According to HSE06 hybrid DFT, Sb substituting for S in Rb2TaSCl5 in I4mm (site fraction 1/4) has a theoretical widest gap near the Fermi level of 1.211 eV, a theoretical gap between filled and empty levels of 0.918 eV, a net spin moment of the cell of 1 μB and a largest spin moment on one atom of 0.534 μB.

According to r2SCAN meta-GGA, Hf2Ti2Cr3N7 in R3m (remark: doubtful) has a formation energy of -1.41 eV/atom.